Formula & Case & Theory & Remark & Fermi level above the 4H-SiC VBM at which charge states 0 and -1 have equal formation energy [eV] & 0/-1 transition level below the CBM of 4H-SiC [eV] & Thermodynamic transition level ε(0/-1) relative to the valence band maximum of amorphous SiO2 [eV] & CTL (0/-1) depth below the a-SiO2 CBM [eV] \\
\hline
C interstitial near the nitrided SiO2–4H-SiC(11-20) interface & 2.3 Å into the 4H-SiC from interface 2, bonded to 1 C + 1 N + 1 Si at charge +2, bonded to 4 Si at charge -1 & HSE & one site in one model; the defect moves or rebonds away from this site; its depth differs with its charge; this method missed its lab check & 3.05 & 0.08 & 5.65 & 1.83 \\